Calculated properties

| crystal | system | theory | remark | migration barrier over 10 Å from the lowest-energy site [eV] |
|---|---|---|---|---|
| interstitial Sb in organosilicate glass (SiCOH) with a CH3/Si ratio of 2/3 | charge 0, mean over cells | DD-PBE0 on r2SCAN geometries | not checked against measurements; the glass is a bond-switching model | 2.17 |
| an extra Cu atom in amorphous SiOₓ with x = 1.75 | charge +1, mean over cells | HSE06 on r2SCAN geometries | not checked against measurements; the glass is a bond-switching model | 0.77 |
| interstitial Ca in amorphous Si4O5N2 | charge 0, mean over cells | r2SCAN+rVV10 on r2SCAN geometries | not checked against measurements; a learned potential made the glass; a lower path may be missing | 2.56 |
| interstitial Y in amorphous Si4O5N2 | charge 0, mean over cells | HSE06 on r2SCAN geometries | not checked against measurements; a learned potential made the glass; charge or spin leaves the guest in some cells; a lower path may be missing | 3.42 |
| an extra Ir atom in amorphous Si3N4 | charge +1, mean over cells | DD-PBE0 on r2SCAN geometries | not checked against measurements; a learned potential made the glass; the guest binds to a flaw of the glass in some cells; a lower path may be missing | 3.96 |
| an extra Cu atom in hydrogenated amorphous carbon (a-C:H) with 36% H | charge 0, mean over cells | r2SCAN+rVV10 on r2SCAN geometries | not checked against measurements; the glass is a bond-switching model | 1.92 |
| excess Rh atom dissolved in fluorosilicate glass (SiOF) at 7% F | charge 0, mean over cells | DFT (r2SCAN) | not checked against measurements; the glass is a bond-switching model | 0.83 |
| interstitial La in amorphous AlN | charge +1, mean over cells | HSE06 on r2SCAN geometries | not checked against measurements; a learned potential made the glass; a lower path may be missing | 4.83 |
| an extra Ru atom in amorphous HfO2 | charge +2, mean over cells | DFT (r2SCAN) | not checked against measurements; a learned potential made the glass; a lower path may be missing; a saddle is unconfirmed; an electronic state is unsure | 3.46 |
| an extra Ba atom in amorphous Si3N4 | charge 0, mean over cells | r2SCAN+rVV10 on r2SCAN geometries | not checked against measurements; a learned potential made the glass; the guest binds to a flaw of the glass in some cells; a lower path may be missing | 8.12 |
| interstitial Cu in amorphous ZnSnO3 | charge +2, mean over cells | DFT (r2SCAN) | not checked against measurements; a learned potential made the glass | 1.72 |
| extra Na atom in organosilicate glass (SiCOH) with one methyl group to three Si | charge 0, mean over cells | HSE06 on r2SCAN geometries | not checked against measurements; the glass is a bond-switching model; charge or spin leaves the guest in some cells | 0.52 |
| interstitial Cu in amorphous GeSe | charge +1, mean over cells | HSE06 on r2SCAN geometries | not checked against measurements; a learned potential made the glass | 0.67 |
| Ga interstitial in a-SiBCN with 8% H | charge +1, mean over cells | DFT (r2SCAN) | not checked against measurements; the glass is a bond-switching model; the guest binds to a flaw of the glass in some cells; may be too low, as a lower state was found; a lower path may be missing | 2.31 |
| an extra Ru atom in amorphous Al3O3N | charge +1, mean over cells | PBEsol on r2SCAN geometries | not checked against measurements; a learned potential made the glass | 2.60 |
| an extra Cu atom in amorphous SiO2 with one OH group to six Si | charge +1, mean over cells | DFT (r2SCAN) | not checked against measurements; the glass is a bond-switching model | 0.95 |